DFT results

the reaction Ru(dmpd)2* → Ru(dmpd)* + dmpd* on Ru(10-15), dmpd: 2,4-dimethylpentadienyl | r2SCAN+rVV10//rev-vdW-DF2 (remark: this method puts whole depositions too far uphill) | reaction energy (each species adsorbed separately) -2.50 eV